Compound & Space group & System & Method & Remark & Result \\
\hline
GaN (gallium(III) nitride) & P6_3mc, no. 186 & scandium on the gallium sublattice at a threading screw dislocation with b = [0001], Burgers vector b = [0001], ξ ∥ [0001], most stable core structure found, defect spacing of 10.4 Å along the dislocation line & HSE06 on r²SCAN geometries & not checked against measurements & thermodynamically stable defect charge state at the core, midgap Fermi level 0.00 e; ground-state charge of the defect in bulk material away from the dislocation, EF at the middle of the band gap 0.00 e; (0/-2) transition level above the bulk valence band maximum for the defect at the dislocation core 2.98 eV \\
3-layer stack of α-In2Se3 (fourfold side down) in AbBcA BaAcB AbBcA stacking & - & bottom-up stacking notation, uppercase anions & optB86b-vdW & not checked against measurements; rough, as the gap is nearly or fully closed; sensitive to the choice of valence shells & binding energy per interface between layers 20.47 meV Å⁻² \\
a-In–Ga–Zn–O with cation ratio In:Ga:Zn = 2:1:3 & - & O atom (bonded to 4 Zn; 3.61 Å from the defect) at an O vacancy (charge +2; the missing O was bonded to 2 Ga and 1 Zn; nearest metals Ga at 1.4 Å, Zn at 2.2 Å, Ga at 2.5 Å, Zn at 2.7 Å and Zn at 2.8 Å) & DFT-r2SCAN & not checked against measurements; a learned potential made the glass; includes a lasting rearrangement of the glass; without the cell's charged background, about 0.2 eV higher per unit of positive charge; with the core hole its sign may differ & O 1s XPS binding energy shift (initial-state approximation) referenced to the mean of all O sites in the defect-free film -0.07 eV; initial-state O 1s core-level binding energy shift relative to the same atom in the defect-free structure 0.24 eV \\
aqueous [BaF(OH)(H2O)4] & - & roughly pentagonal pyramidal, singlet & ωB97M-V/SMD//B3LYP-D4 with no outer waters & - & Ba-F bond order (Wiberg) 0.06; WBI_min(Ba–OH2) 0.03; WBI_max(Ba–OH₂) 0.04; Wiberg bond order of the Ba–hydroxide bond 0.04 \\
hydroxylated α-Al2O3(0001) with a bridging OH density of 15.3 nm⁻² & - & band of the twist of CH2 bonded to two C (mixed with the wag of CH2 bonded to two C; C-C stretch of CH2 bonded to two C; the higher in wavenumber of 2 such; 2 modes per cell) at the reacting site after the step Ru(chd)(CO)3 → Ru(chd)(CO)2* + CO (chd = 1,3-cyclohexadiene), in-plane cell area of 1.4 nm² & rev-vdW-DF2 & not checked against measurements; the product may have lower forms & IR intensity per cell from the dynamic dipole normal to the surface 1.4 km/mol \\
reaction Ir(EtCp)(cod)* → Ir(EtCp)* + cod* on Ir(211) precovered with 7.7 NH per nm² & - & 1.82 nm² cell, cod: 1,5-cyclooctadiene & optB88-vdW//rev-vdW-DF2 & the same calculation in rev-vdW-DF2 missed its lab check on clean surfaces' barriers; an adsorbed state may be short-lived; the path may rise further; only an estimate, as no saddle converged & barrier height from the adsorbed reactant to the transition state 2.24 eV \\
bare tetragonal SrTiO3(001), SrO-ended & - & ordered monolayer of the sulfonic acid C12H26O3S (R-SO3H → RSO3* + H*, R = dodecyl, H* on a surface anion) & r²SCAN+rVV10 on rev-vdW-DF2 geometries & this kind of calculation missed its lab check & packing density with the lowest energy per molecule among 2.2, 3.3 and 4.95 2.20 molecules/nm² \\
Ga_Hf near the a-HfO2/a-InGaZnO4 interface & - & at a depth of 1.7 Å in amorphous HfO2 from interface 2, 6-fold coordinated by O & DFT-r2SCAN & one site in one model; shallow levels aren't counted & q(EF = E_VBM), a-InGaZnO4 1 e; defect charge state with the Fermi level at the conduction band edge of amorphous InGaZnO4 -1 e \\
a free-standing (001) film of 6 cation layers cut from antipolar orthorhombic (Pbca) ZrO2 & - & indexed on a 10.1 × 5.3 × 5.1 Å cell, with 2 HF taken up on each face per 53 Å² cell & r²SCAN+rVV10 & not checked against measurements & layer-resolved ECoN averaged over both slab faces, cation layer 1 from the surface 5.6; layer-resolved ECoN averaged over both slab faces, cation layer 2 from the surface 6.8; layer-resolved ECoN averaged over both slab faces, cation layer 3 from the surface 6.8 \\
TiSi2 (titanium disilicide) & Cmcm, no. 63 & freestanding [100]-oriented nanowire, 1.47 nm in diameter,, Ti14Si28 per period, 42 atoms in total & DFT-r2SCAN & magnetic here, unlike the bulk, perhaps spuriously; functionals differ widely on its moments; its moments gain little, and may vanish with more k-points & electronic density of states at the Fermi energy, N(EF) 0.509 states/(eV atom) \\
polar orthorhombic (Pca21) Hf0.5Zr0.5O2 with Ti on 12.5% of the cation sites & - & clamped to the polar phase's (111) plane at -2% biaxial strain, in its own lowest orientation, one quasi-random Hf14Zr14Ti4O64 cell & DFT-PBEsol & not checked against measurements & pseudocubic short-axis length 4.967 Å; bpc (apc ≤ bpc ≤ cpc) 4.986 Å; long-axis lattice parameter of the pseudocubic cell 5.174 Å \\
ordered AlSb0.75As0.25 & P-43m, no. 215 & tin dopant on an arsenic site (Sn_As), alloy with an ordered atomic arrangement & DD-RSH-CAM & spin-orbit coupling matters here, and is left out; this method missed its lab check & (0/-) thermodynamic transition level above the valence band edge 0.34 eV; (0/-) thermodynamic transition level below the conduction band edge 1.13 eV \\
Ta2AlC & P63/mmc & interstitial Be & DFT-r2SCAN & not checked against measurements & heat of solution of Be from bulk beryllium 0.86 eV \\
polar Pca2₁ HfO2 containing Eu on 12.5% of cation sites together with compensating O-site vacancies on 3.12% of O sites & - & fully relaxed at zero stress, one Hf28Eu4O62 special quasirandom structure, uniform switching path that exchanges the polar and spacer layers & DFT-PBEsol & not checked against measurements & polarization switching barrier 47.9 meV per formula unit; energy difference between the reversed and initial states at fixed dopant positions 45.0 meV per formula unit; half of the polarisation reversal 2P_s along the c-axis 42.1 μC cm⁻² \\
H3O⁺-mediated Ge–Si bond hydrolysis in Ge(SiH3)2(OH)–SiH3 (SiGe cluster model) in aqueous solution & - & dissociative alternative pathway (not the lowest found), 3 added explicit waters, etchant concentration 1 M & r²SCAN-D4/SMD//B3LYP-D4 & this method missed its lab check; rough, as a constrained structure stands in for a saddle; probably too high, as the hydronium must stay beside the bond; ωB97M-V's barriers for Ge and SiGe are far above those from measured etch rates & effective activation Gibbs energy at 25 °C (maximum rise above the lowest preceding minimum, reactants included) 177.2 kJ mol⁻¹ \\
intermediate in the gas-phase ligand metathesis TiBr4 + Ga(CH3)3 → Ti(CH3)Br3 + Ga(CH3)2Br & - & 2S+1 = 1, both reactant-side and product-side bonds present & ωB97X-D3(BJ) & - & Ga–Br distance (bond formed in the reaction) 2.51 Å; bond order (Mayer) of the Ga–Br bond formed on going from reactants to products 0.41 \\
anatase (titania) & - & diffusion of interstitial ruthenium, path: the lowest for long-range travel, charge +2 & DFT-r2SCAN & not checked against measurements & lowest eigenvalue of the saddle-point elastic dipole tensor relative to the orientation-averaged ground state (positive for lattice expansion) -5.3 eV; middle principal value of the elastic dipole difference between the transition state and the orientational average of the ground state, positive for expansion -0.5 eV; ΔP_max, largest principal elastic dipole of the transition state after subtracting the orientation-averaged ground-state dipole (positive for dilatation of the crystal) 8.9 eV \\
elementary step CH3CH(CH3)OH* → CH3CH(CH3)O* + H* at the Si/Ti-terminated (0001) surface of Ti5Si3 & - & - & harmonic transition-state theory on optB88-vdW//rev-vdW-DF2 & the same calculation in rev-vdW-DF2 missed its lab check on barriers; the program warned about an electronic state; the saddle is mainly another motion than the bond's breaking & log10(kf/s⁻¹) at 200 °C 11.4; log10(kf/s⁻¹) at 300 °C 11.4; log10(kf/s⁻¹) at 400 °C 11.5; log10 of the reverse rate constant in s⁻¹ at 300 °C, per site at unit coverages -14.7; base-10 logarithm of the reactive sticking coefficient at 300 °C 0.0 \\
NbAl3 & I4/mmm & (101) surface, D022 structure, 17.5 Å slab, with a stepped cut in a cell of 5.07 × 7.42 Å at 73°, for the Nb atom 1.64 Å below the outermost atom & DFT-r2SCAN & r2SCAN probably overstates the clean faces' magnetism & QTAIM charge (lower of the 2 different values it takes) -0.39 e; q_Bader (higher of 2 distinct values) -0.34 e; d_min(Nb–Al), lower of 2 distinct values 2.667 Å; d_min(Nb–Al), higher of 2 distinct values 2.674 Å; atomic magnetic moment, the lower of its 2 distinct values 0.32 μ_B; atomic magnetic moment, the higher of its 2 distinct values 0.36 μ_B \\
Si0.5Ge0.5(100)-(2×1):H (one H per dimer atom) & - & etch step (*Ge)2(*SiH)Ge• + Br2(g) → (*Ge)2(*SiH)GeBr + Br(g) (the dangling bond taking Br from Br2), simulation cell of 1.22 nm² & HSE06-D3(BJ)//r²SCAN+rVV10 & not checked against measurements; its electronic state is in doubt; one random arrangement of the alloy; other bonds change too; the by-product is still bonded; without the halogen atom's spin-orbit coupling & reaction energy from separated reactants to adsorbed products -2.08 eV \\
4H-SiC & P63mc & C on Si's site next to vanadium (V, which isn't a vacancy) on Si's site, 4H polytype, charge -1, C1 symmetry, local vibrational mode: the 2nd highest of 5 found about its light atoms, mostly of atoms other than the defect's C, in a phonon gap & HSE06 at r²SCAN's lattice & its lab check passed, but had no case like this; the defect has a further local mode, which wasn't calculated & vibrational wavenumber in the harmonic approximation using a cell with 96 sites and a single k point 714 cm^-1 \\
ordered Hf0.5Zr0.5O2 & Pc, no. 7 & defect pair of a tungsten dopant on a hafnium site and hydrogen at an interstitial site (W_Hf–H_i), polar orthorhombic phase, Hf and Zr in alternate (001) planes, charge 0, spin 1/2, about C1 symmetry, nucleus: W with 1 H at 1.65 Å and 7 O at 2.05 to 2.22 Å, part of the defect and with the most spin & DD-PBE0 on HSE06 geometries & - & spin-up minus spin-down electron count in the atom's Voronoi cell 0.783 electrons \\
Ag_6 on β-Si3N4(10-10) (4.5 NH2 nm⁻² and 4.5 NH nm⁻²) & - & not reacted with the substrate & DFT-PBEsol & the same calculation in r2SCAN+rVV10 missed its lab check; may include a change of the surface itself & energy of the heaped or upright form relative to the flat-lying form -0.16 eV \\
a-In–Ga–Zn–O with cation ratio In:Ga:Zn = 1:4:1 & - & O atom (bonded to 3 Ga; 2.59 Å from the defect) at interstitial H (charge -1; as a hydroxyl; nearest metals Zn at 2.4 Å, Ga at 2.4 Å, Ga at 2.4 Å, Ga at 2.5 Å and Ga at 2.7 Å) & LAK on r²SCAN geometries & such values missed their lab check; a learned potential made the glass; metals trap two of the electrons, and in HSE06 such forms are almost never as stable as charge +1; includes a lasting rearrangement of the glass & oxygen-17 quadrupolar coupling C_Q 6.56 MHz \\
elementary step MoO2Br2* + SiI3* → MoO2Br* + SiBrI3* on Si-terminated Mo5Si3(110) & - & - & RPBE//rev-vdW-DF2 & close to its periodic image, so may depend on the cell's size; the barrier may be far too high, as the top wasn't joined to the reactant; no saddle, as the path falls straight to the products & forward barrier on the proposed reaction coordinate, measured from the reactants adsorbed apart from each other 0.19 eV \\
AlHF(ads) → AlH(ads) + F(ads) on Al-terminated D023-ZrAl3(110) & - & - & rev-vdW-DF2 & - & Al-F bond length in the transition state (breaking bond) 3.49 Å; rigid-slab imaginary frequency at the first-order saddle point, given as a positive number 58 cm^-1; net adsorbate charge at the transition state from Bader analysis -1.05 e; ZPE correction to Ea,fwd -0.03 eV \\
bimolecular gas-phase abstraction step GeH3 + HfI4 → GeH3I + HfI3 & - & - & transition-state theory with Eckart tunneling on ωB97M-V//ωB97X-D3(BJ) & not checked against measurements; part of the path wasn't followed, so the barrier may be higher; strong spin-orbit coupling is left out & log10 of the high-pressure-limit rate constant (cm³ molecule⁻¹ s⁻¹) at 100 °C -19.3; log10 of the high-pressure-limit rate constant (cm³ molecule⁻¹ s⁻¹) at 200 °C -18.1; log10 of the high-pressure-limit rate constant (cm³ molecule⁻¹ s⁻¹) at 300 °C -17.3; log10 of the high-pressure-limit rate constant (cm³ molecule⁻¹ s⁻¹) at 400 °C -16.7 \\
an O vacancy with added H near the interface of orthorhombic Hf0.5Zr0.5O2(100) on amorphous SiO2 & - & 5.9 Å into the orthorhombic Hf0.5Zr0.5O2 from interface 1 & DFT-r2SCAN & one site in one model; the passivant doesn't stay bonded at the defect; its depth differs with its charge; not checked against measurements & binding energy of H relative to a free H atom (positive if bound), charge state +2 before and after binding 1.34 eV \\
fluorinated (-111) surface of monoclinic HfO2 with 18.3 F atoms per nm² & - & Sn atom (bonded to 4 N) of intact adsorbed Sn(NMe2)4, θ = 0.76 nm⁻² & HSE06 ΔSCF on r²SCAN+rVV10 geometries & not checked against measurements; the surface is metastable, as it has a lower form; a bond of the surface opens & Sn 3d5/2 XPS shift relative to Sn bonded to 4 N in tetrakis(dimethylamido)tin vapor 2.75 eV \\
pristine Cu(110) & - & ordered monolayer of the thiol C4H10S (R-SH → RS* + ½ H2, R = butyl), Γ = 5.58 molecules nm⁻², 1/cell & optB88-vdW on rev-vdW-DF2 geometries & this kind of calculation missed its lab check; without the metal adatoms that real thiolates bind; such changes were mostly too negative; noisy by about 0.05 eV; a thicker slab binds a little more weakly & ΔWF upon coating -0.68 eV \\
a-In–Ga–Zn–O with cation ratio In:Ga:Zn = 10:1:1 & - & O atom (of a hydroxyl; neighbours Ga at 1.86 Å (which has 5 O), In at 2.24 Å (6 O); H at 0.996 Å; 1.0 Å from the defect) at interstitial H (charge +1; as a hydroxyl; nearest metals Ga at 2.4 Å, In at 2.6 Å, In at 2.8 Å, In at 2.9 Å and Zn at 3.2 Å), 1 eV line broadening, absolute energy scale set by the measured peak of ZnO & r²SCAN with a full core hole & such values missed their lab check; a learned potential made the glass; includes a lasting rearrangement of the glass & O K-edge XANES onset energy at σ = 0.25 Mb 533.74 eV; normalized first moment of the O K-edge XAS spectrum over 528–548 eV 539.31 eV; energy of the 1st of 3 peaks in the oxygen K-edge X-ray absorption spectrum 535.5 eV; hν at the 2nd of 3 O K-edge absorption maxima 538.6 eV; O K-edge XANES peak position (peak 3 of 3) 546.1 eV \\
the reaction Rh(acac)(cod)* → Rh(CH3C(O)CHC(CH2)O)(cod)* + H* on Rh(211) precovered with 5.6 CH3 per nm² & - & 1.78 nm² cell, acac: acetylacetonate, cod: 1,5-cyclooctadiene & RPBE//rev-vdW-DF2 & the clean surface was searched harder than the layer; it binds differently on the clean surface & difference in gas-referenced transition-state energy between the covered and clean surfaces (covered − clean) 3.79 eV \\